When the etch step H2O2(g) → H2O (near the surface, with no covalent bond to it) + O (on its neighbour Si and a further Si), with the surface's Si-Si parted (the first reaction of H2O2 near the Ge-Si back bond of (*Si)2(*SiH)GeH; Ge in place of the reacting Si atom) on H-terminated Si(100)-(2×1), one H per dimer atom (lateral cell area of 1.18 nm²) is calculated with rev-vdW-DF2//r2SCAN+rVV10 (remark: not checked against measurements), the adsorption energy before reaction (negative if bound) is -0.26 eV and the reaction energy (from the separated reactants to the product) is -4.65 eV.
When the etch step (*O)SiF3 + CF2(g) → SiF3-CF2-*O (CF2 inserting into the Si-O back bond; once the site has reacted with 2 HF) on α-cristobalite SiO2(101) surface with a coverage of 4.9 F/nm² (periodic slab with a lateral area of 1.63 nm²) is calculated with HSE06-D3(BJ)//r2SCAN+rVV10 with a ωB97M-V cluster correction (remark: not checked against measurements), the adsorption energy before reaction (negative if bound) is -0.44 eV and the reaction energy (from the separated reactants to the product) is -0.72 eV.